## initially bare TiN(100), after replacing 2.8 N per nm² by 3 Cl each, reaction N(surface) + 3/2 Cl2(g) → 3 Cl(surface) + 1/2 N2(g), 0.71 nm² cell
RPBE//r²SCAN+rVV10 results
remark: not checked against measurements; a rebuilt layer, which a real surface needn't reach
avg. reaction energy, zero to current coverage: -3.84 eV

## HBr/In2O3(111) (bixbyite phase, coverage 1.7 nm⁻², clean starting surface), reaction HBr(g) → HBr(surface, split or whole), 1.78 nm² cell
RPBE//r²SCAN+rVV10 results
remark: not checked against measurements
avg. reaction energy, zero to current coverage: -1.96 eV
incremental reaction energy, averaged from 0.6 per nm² up to this coverage: -1.91 eV

## rearranged model of OH-containing a-SiO2 with HF adsorbed at an areal density of 5.5 nm⁻², reaction HF(g) → HF(surface, split or whole), 1.45 nm² cell
rev-vdW-DF2//r²SCAN+rVV10 results
remark: not checked against measurements; a rebuilt layer, which a real surface needn't reach; one patch of a glass that a learned potential made
avg. reaction energy, zero to current coverage: -0.82 eV
incremental reaction energy, averaged from 4.1 per nm² up to this coverage: -0.61 eV

## initially bare W(110), after adsorbing 14.2 Cl per nm², reaction 1/2 Cl2(g) → Cl(surface), 0.85 nm² cell
r²SCAN+rVV10 results
remark: this method missed its lab check; a rebuilt layer, which a real surface needn't reach
avg. reaction energy, zero to current coverage: -2.17 eV
incremental reaction energy, averaged from 10.6 per nm² up to this coverage: -0.73 eV

## initially bare Si(100), with buckled dimers (p(2×2)), after adsorbing 6.8 HBr per nm², reaction HBr(g) → HBr(surface, split or whole), 1.18 nm² cell
RPBE//r²SCAN+rVV10 results
remark: r2SCAN+rVV10 missed its lab check on metals; a rebuilt layer, which a real surface needn't reach
avg. reaction energy, zero to current coverage: -1.30 eV
incremental reaction energy, averaged from 5.1 per nm² up to this coverage: -0.18 eV

## clean RuAl(110) surface after uptake of 12.0 I atoms/nm², reaction I(g) → I(surface), 1.00 nm² cell
rev-vdW-DF2//r²SCAN+rVV10 results
remark: r2SCAN+rVV10 missed its lab check; a rebuilt layer, which a real surface needn't reach; r2SCAN+rVV10's magnetism here may be an artefact
avg. reaction energy, zero to current coverage: -2.30 eV

## F-covered Ir(111) at a coverage of 23.6 F atoms/nm², starting from the clean surface, reaction F(g) → F(surface), 0.76 nm² cell
r²SCAN+rVV10 results
remark: this method missed its lab check; a rebuilt layer, which a real surface needn't reach
avg. reaction energy, zero to current coverage: -3.17 eV

## rearranged form of fluorinated rutile TiO2(110), with terminal F and bridging F, after replacing 0.9 O per nm² by 2 F each, reaction O(surface) + 2 HF(g) → 2 F(surface) + H2O(g), 1.15 nm² cell
RPBE//r²SCAN+rVV10 results
remark: not checked against measurements; sensitive to the slab's thickness
avg. reaction energy, zero to current coverage: -0.72 eV

## initially bare α-Al2O3(0001) with 0.7 × 10¹⁴ O atoms/cm² each replaced by 2 Cl, reaction O(surface) + 2 HCl(g) → 2 Cl(surface) + H2O(g), 1.37 nm² cell
(RPA+rSE)@PBEsol//r²SCAN+rVV10 results
remark: not checked against measurements
avg. reaction energy, zero to current coverage: -1.39 eV

## O-covered Pt(111) at a coverage of 5.0 O atoms/nm², starting from the clean surface, reaction H2O(g) → O(surface) + H2(g), 0.80 nm² cell
rev-vdW-DF2//r²SCAN+rVV10 results
remark: r2SCAN+rVV10 missed its lab check; r2SCAN+rVV10's magnetism here may be an artefact
avg. reaction energy, zero to current coverage: 1.29 eV

## rearranged fluorinated wurtzite ZnO(10-10) with surface F, after HF adsorption to a coverage of 3.0 nm⁻², reaction HF(g) → HF(surface, split or whole), 1.34 nm² cell
r²SCAN+rVV10 results
remark: not checked against measurements; a rebuilt layer, which a real surface needn't reach
avg. reaction energy, zero to current coverage: -1.36 eV
incremental reaction energy, averaged from 1.5 per nm² up to this coverage: -1.23 eV

## initially bare HfO2(-111) (monoclinic phase) + 6.9 HCl/nm² adsorbed, reaction HCl(g) → HCl(surface, split or whole), 1.31 nm² cell
rev-vdW-DF2//r²SCAN+rVV10 results
remark: not checked against measurements; a rebuilt layer, which a real surface needn't reach
avg. reaction energy, zero to current coverage: -1.30 eV
incremental reaction energy, averaged from 5.3 per nm² up to this coverage: -0.68 eV

## initially bare Si0.5Ge0.5(100), with buckled dimers (p(2×2)), after adsorbing 13.1 Br per nm², reaction HBr(g) → Br(surface) + 1/2 H2(g), 1.23 nm² cell
RPBE//r²SCAN+rVV10 results
remark: r2SCAN+rVV10 missed its lab check on metals; a rebuilt layer, which a real surface needn't reach; one random arrangement of the alloy
avg. reaction energy, zero to current coverage: -0.64 eV

## N-covered Mo(100) at a coverage of 1.3 N atoms/nm², starting from the clean surface, reaction NH3(g) → N(surface) + 3/2 H2(g), 0.79 nm² cell
r²SCAN+rVV10 results
remark: this method missed its lab check; r2SCAN+rVV10's magnetism here may be an artefact
avg. reaction energy, zero to current coverage: -1.49 eV

## 4H-SiC(0001), with one H on each top Si atom, after adsorbing 8.1 H per nm², reaction H(g) → H(surface), 0.98 nm² cell
HSE06//r²SCAN+rVV10 results
remark: r2SCAN+rVV10 missed its lab check on metals; a rebuilt layer, which a real surface needn't reach; on the hexagonally stacked one of this polytype's two terraces
avg. reaction energy, zero to current coverage: -2.13 eV

## AlN(10-10), with one OH on each top Al and one H on each top N, after adsorbing 1.1 HF per nm², reaction HF(g) → HF(surface, split or whole), 0.93 nm² cell
RPBE//r²SCAN+rVV10 results
remark: not checked against measurements; a rebuilt layer, which a real surface needn't reach; the starting surface has a lower form
avg. reaction energy, zero to current coverage: -2.26 eV

## initially bare Ru(0001), after adsorbing 1.3 Br per nm², reaction HBr(g) → Br(surface) + 1/2 H2(g), 0.76 nm² cell
r²SCAN+rVV10 results
remark: this method missed its lab check
avg. reaction energy, zero to current coverage: -2.23 eV

## initially clean Ge(100)-p(2×2) with buckled dimers after adsorption of 12.5 O atoms per nm², reaction O(g) → O(surface), 1.28 nm² cell
RPBE//r²SCAN+rVV10 results
remark: r2SCAN+rVV10 missed its lab check on metals; a rebuilt layer, which a real surface needn't reach
avg. reaction energy, zero to current coverage: -5.21 eV

## initially bare monoclinic ZrO2 (-111) surface after exchanging 1.5 O nm⁻² for 2 Cl apiece, reaction O(surface) + Cl2(g) → 2 Cl(surface) + 1/2 O2(g), 1.33 nm² cell
HSE06//r²SCAN+rVV10 results
remark: not checked against measurements
avg. reaction energy, zero to current coverage: -1.30 eV

## hydroxylated (0001) face of hexagonal-phase La2O3 in a rearranged configuration with OH, after exchanging 7.5 OH per square nanometer for chlorine, reaction OH(surface) + 1/2 Cl2(g) → Cl(surface) + 1/2 O2(g) + 1/2 H2(g), 1.20 nm² cell
rev-vdW-DF2//r²SCAN+rVV10 results
remark: not checked against measurements; a rebuilt layer, which a real surface needn't reach
avg. reaction energy, zero to current coverage: 0.86 eV

## clean InP(110) surface after uptake of 1.4 H atoms/nm², reaction 1/2 H2(g) → H(surface), 1.47 nm² cell
RPBE//r²SCAN+rVV10 results
remark: r2SCAN+rVV10 missed its lab check on metals
avg. reaction energy, zero to current coverage: -0.12 eV

## hydroxylated bixbyite Y2O3(111) (3.1 bridging OH nm⁻²) after exchange of 2.1 OH nm⁻² for Cl, reaction OH(surface) + 1/2 Cl2(g) → Cl(surface) + 1/2 O2(g) + 1/2 H2(g), 1.94 nm² cell
HSE06//r²SCAN+rVV10 results
remark: not checked against measurements
avg. reaction energy, zero to current coverage: 0.71 eV

## S-covered Cu(111) at a coverage of 1.5 S atoms/nm², starting from the clean surface, reaction 1/2 S2(g) → S(surface), 0.66 nm² cell
RPBE//r²SCAN+rVV10 results
remark: r2SCAN+rVV10 missed its lab check
avg. reaction energy, zero to current coverage: -1.48 eV

## F-covered Al(110) at a coverage of 2.2 F atoms/nm², starting from the clean surface, reaction HF(g) → F(surface) + 1/2 H2(g), 0.90 nm² cell
rev-vdW-DF2//r²SCAN+rVV10 results
remark: r2SCAN+rVV10 missed its lab check
avg. reaction energy, zero to current coverage: -1.61 eV

## initially bare Ni(111), after adsorbing 19.2 S per nm², reaction H2S(g) → S(surface) + H2(g), 0.62 nm² cell
r²SCAN+rVV10 results
remark: this method missed its lab check; a rebuilt layer, which a real surface needn't reach; its electronic state is in doubt
avg. reaction energy, zero to current coverage: -1.08 eV

## initially clean β-Si3N4(10-10) surface with 2 N replaced by 3 O at each of 4.5 sites per nm², reaction 2 N(surface) + 3/2 O2(g) → 3 O(surface) + N2(g), 1.32 nm² cell
HSE06//r²SCAN+rVV10 results
remark: not checked against measurements; a rebuilt layer, which a real surface needn't reach; the slab may be too thin
avg. reaction energy, zero to current coverage: -12.00 eV

## initially bare MgO(100), after adsorbing 5.7 HCl per nm², reaction HCl(g) → HCl(surface, split or whole), 1.41 nm² cell
rev-vdW-DF2//r²SCAN+rVV10 results
remark: not checked against measurements; a rebuilt layer, which a real surface needn't reach
avg. reaction energy, zero to current coverage: -1.17 eV
incremental reaction energy, averaged from 2.8 per nm² up to this coverage: -1.10 eV

## initially bare CoSi2(111), ending in a Si-Co-Si trilayer, after adsorbing 24.6 F per nm², reaction HF(g) → F(surface) + 1/2 H2(g), 1.10 nm² cell
r²SCAN+rVV10 results
remark: not checked against measurements; a rebuilt layer, which a real surface needn't reach
avg. reaction energy, zero to current coverage: -1.27 eV

## clean NiAl(110) surface after uptake of 4.3 H atoms/nm², reaction 1/2 H2(g) → H(surface), 0.92 nm² cell
rev-vdW-DF2//r²SCAN+rVV10 results
remark: r2SCAN+rVV10 missed its lab check
avg. reaction energy, zero to current coverage: -0.30 eV
incremental reaction energy, averaged from 1.1 per nm² up to this coverage: -0.30 eV

## clean GaN(10-10) surface after uptake of 18.3 F atoms/nm², reaction 1/2 F2(g) → F(surface), 0.99 nm² cell
HSE06//r²SCAN+rVV10 results
remark: not checked against measurements; a rebuilt layer, which a real surface needn't reach
avg. reaction energy, zero to current coverage: -3.14 eV
incremental reaction energy, averaged from 12.2 per nm² up to this coverage: -3.11 eV

## F adsorbed on clean diamond C(100)-2×1 with unbuckled dimers, 23.7 atoms/nm², reaction HF(g) → F(surface) + 1/2 H2(g), 1.01 nm² cell
r²SCAN+rVV10 results
remark: this method missed its lab check on metals; a rebuilt layer, which a real surface needn't reach; r2SCAN+rVV10's magnetism here may be an artefact
avg. reaction energy, zero to current coverage: -0.31 eV

## surface obtained from bare rutile SnO2(110) by removing 7.0 O per nm² and incorporating 2 Cl for every O lost, reaction O(surface) + 2 HCl(g) → 2 Cl(surface) + H2O(g), 1.29 nm² cell
RPBE//r²SCAN+rVV10 results
remark: not checked against measurements; a rebuilt layer, which a real surface needn't reach; sensitive to the slab's thickness
avg. reaction energy, zero to current coverage: -0.21 eV
incremental reaction energy, averaged from 4.7 per nm² up to this coverage: 0.81 eV